Simulation summary

At the r²SCAN level, RuLa₃Ba in Amm2, #38 shows a minimum lanthanum–ruthenium bond distance d_min of 2.52 Å, a minimum barium–ruthenium bond distance d_min of 3.30 Å and a minimum barium–lanthanum bond distance d_min of 3.93 Å.

According to r²SCAN, CaLa3Al8 in P3m1 has a dNN(Al–Al) of 2.80 Å, a minimum lanthanum–aluminum bond distance d_min of 3.32 Å and a minimum calcium–aluminum bond distance d_min of 3.34 Å.